{"formula": "rhombohedral Ta2Mo5", "sg": "R-3m, no. 166", "xc": "r2SCAN", "reflectance at 589 nm [%]": 59.74, "589 nm refractive index": 3.667, "extinction coefficient k at 589 nm": 3.828, "193 nm refractive index": 1.094, "extinction coefficient k at 193 nm": 3.187}
{"formula": "tetragonal Mg5Lu", "sg": "P4/mmm, no. 123", "xc": "PBEsol", "reflectance at 589 nm [%]": 79.31, "589 nm refractive index": 1.753, "extinction coefficient k at 589 nm": 5.128, "193 nm refractive index": 0.334, "extinction coefficient k at 193 nm": 1.408, "lowest zone-center optical phonon frequency (negative if imaginary) [cm-1]": 86.00}
{"formula": "tetragonal Ba2Li2STeF2", "sg": "P4mm, no. 99", "xc": "HSE06+BSE", "reflectance at 589 nm [%]": 14.70, "589 nm refractive index": 2.243}
{"formula": "orthorhombic Hf3GeO", "sg": "Cmcm, no. 63", "case": "-2.4% strain applied along the [100] axis", "xc": "r2SCAN", "reflectance at 589 nm [%]": 49.18, "589 nm refractive index": 3.112, "extinction coefficient k at 589 nm": 2.755, "193 nm refractive index": 1.876, "extinction coefficient k at 193 nm": 1.842}
{"formula": "In2Al2SbAs3", "sg": "Cmmm", "xc": "PBEsol", "reflectance at 589 nm [%]": 61.22, "589 nm refractive index": 5.058, "193 nm refractive index": 0.847, "extinction coefficient k at 193 nm": 2.378}
{"formula": "γ-germanium telluride", "case": "pressure: 2 GPa", "xc": "LAK", "reflectance at 589 nm [%]": 78.18, "extinction coefficient k at 589 nm": 6.356, "193 nm refractive index": 1.700, "extinction coefficient k at 193 nm": 1.280, "expt.": "GeTe (R3m) at ambient pressure: refractive index 6 (polycrystal, 298 K, zero-frequency limit, electronic part only)"}
{"formula": "tetragonal Pb3HgTe4", "sg": "P4/mmm, no. 123", "case": "pressure: 8 GPa", "xc": "r2SCAN", "reflectance at 589 nm [%]": 63.66, "extinction coefficient k at 589 nm": 4.385, "193 nm refractive index": 1.233, "extinction coefficient k at 193 nm": 1.519}
{"formula": "orthorhombic SnGeSeTe", "sg": "Pmmm, no. 47", "case": "pressure: 2 GPa", "xc": "PBEsol", "reflectance at 589 nm [%]": 73.13, "589 nm refractive index": 3.625, "extinction coefficient k at 589 nm": 5.707, "193 nm refractive index": 1.452, "extinction coefficient k at 193 nm": 1.929}
{"formula": "tetragonal Ta2TiWCo8", "sg": "P-4m2, no. 115", "xc": "PBEsol", "remark": "doubtful: two programs disagree under PBEsol", "reflectance at 589 nm [%]": 62.53, "extinction coefficient k at 589 nm": 3.922, "extinction coefficient k at 193 nm": 2.521}
{"formula": "MnB4", "sg": "Pnnm", "case": "+1.5% uniaxial strain along [100]", "xc": "r2SCAN", "reflectance at 589 nm [%]": 39.43, "589 nm refractive index": 3.812, "extinction coefficient k at 589 nm": 1.420, "193 nm refractive index": 2.089, "extinction coefficient k at 193 nm": 1.934}
{"formula": "orthorhombic IrGe", "sg": "Pnma, no. 62", "case": "pressure: 6 GPa", "xc": "PBEsol", "reflectance at 589 nm [%]": 42.88, "589 nm refractive index": 3.752, "extinction coefficient k at 589 nm": 1.922, "193 nm refractive index": 2.448, "extinction coefficient k at 193 nm": 2.571}
{"formula": "rhombohedral H6NiO3F3", "sg": "R3m, no. 160", "xc": "PBEsol", "reflectance at 589 nm [%]": 10.68, "589 nm refractive index": 1.931, "extinction coefficient k at 589 nm": 0.238, "193 nm refractive index": 1.286, "extinction coefficient k at 193 nm": 0.114}
{"formula": "orthorhombic VNi3AlGa", "sg": "Pmm2, no. 25", "case": "in the unit cell of TaNi3AlGa", "xc": "PBEsol", "reflectance at 589 nm [%]": 50.84, "589 nm refractive index": 3.228, "extinction coefficient k at 589 nm": 2.896, "193 nm refractive index": 1.374, "extinction coefficient k at 193 nm": 2.538}
{"formula": "LaPt4Si", "sg": "Cmmm", "case": "on the lattice of LaNi4Si", "xc": "r2SCAN", "reflectance at 589 nm [%]": 62.29, "589 nm refractive index": 3.049, "extinction coefficient k at 589 nm": 3.993, "193 nm refractive index": 1.978, "extinction coefficient k at 193 nm": 2.000}
{"formula": "rhombohedral graphite (carbon)", "case": "+2% strain applied along the [0001] axis", "xc": "r²SCAN+rVV10", "reflectance at 589 nm [%]": 26.94, "589 nm refractive index": 2.508, "extinction coefficient k at 589 nm": 1.194, "193 nm refractive index": 0.841, "extinction coefficient k at 193 nm": 0.613, "expt.": "unstrained C (4-coordinated C): refractive index 2.42 (at 589 nm)"}
{"formula": "Pt5Al6", "sg": "Immm", "xc": "MS1", "reflectance at 589 nm [%]": 57.39, "589 nm refractive index": 2.305, "extinction coefficient k at 589 nm": 3.273, "193 nm refractive index": 2.012, "extinction coefficient k at 193 nm": 1.697}
{"formula": "tetragonal Zr5Cu3", "sg": "P4/mmm, no. 123", "case": "biaxial ε∥ = +0.5%, (001) plane", "xc": "r2SCAN", "reflectance at 589 nm [%]": 56.43, "589 nm refractive index": 3.131, "extinction coefficient k at 589 nm": 3.418, "193 nm refractive index": 1.170, "extinction coefficient k at 193 nm": 2.004}
{"formula": "MgIn2Te4", "sg": "I422", "case": "at 4 GPa", "xc": "TM", "reflectance at 589 nm [%]": 47.57, "589 nm refractive index": 4.733, "extinction coefficient k at 589 nm": 1.801, "193 nm refractive index": 1.221, "extinction coefficient k at 193 nm": 2.399}
{"formula": "trigonal In5BP3Sb3", "sg": "P3m1, no. 156", "xc": "r2SCAN", "reflectance at 589 nm [%]": 37.10, "589 nm refractive index": 3.838, "extinction coefficient k at 589 nm": 1.000, "193 nm refractive index": 1.059, "extinction coefficient k at 193 nm": 2.300}
{"formula": "AgSc2AlO5", "sg": "P3m1", "xc": "r²SCAN+rVV10", "reflectance at 589 nm [%]": 15.72, "589 nm refractive index": 2.193, "extinction coefficient k at 589 nm": 0.461, "193 nm refractive index": 2.529, "extinction coefficient k at 193 nm": 0.827}
{"formula": "rhombohedral Ti4Ru", "sg": "R-3m, no. 166", "xc": "r2SCAN", "reflectance at 589 nm [%]": 55.91, "589 nm refractive index": 4.139, "extinction coefficient k at 589 nm": 3.338, "193 nm refractive index": 0.927, "extinction coefficient k at 193 nm": 2.409}
{"formula": "CaYSe2", "sg": "R-3m", "case": "+1.5% biaxial strain in the (0001) plane", "xc": "r2SCAN", "reflectance at 589 nm [%]": 7.374, "589 nm refractive index": 1.173, "extinction coefficient k at 589 nm": 0.586, "193 nm refractive index": 2.447, "extinction coefficient k at 193 nm": 1.830}
{"formula": "tetragonal Ag4TeSe5", "sg": "I4/m, no. 87", "xc": "BEEF-vdW", "reflectance at 589 nm [%]": 55.44, "589 nm refractive index": 2.903, "extinction coefficient k at 589 nm": 3.290, "193 nm refractive index": 1.118, "extinction coefficient k at 193 nm": 1.232}
{"formula": "cubic CaCu3O4", "sg": "Pm-3n, no. 223", "xc": "LAK", "reflectance at 589 nm [%]": 23.19, "589 nm refractive index": 1.880, "extinction coefficient k at 589 nm": 1.223, "193 nm refractive index": 1.409, "extinction coefficient k at 193 nm": 1.114}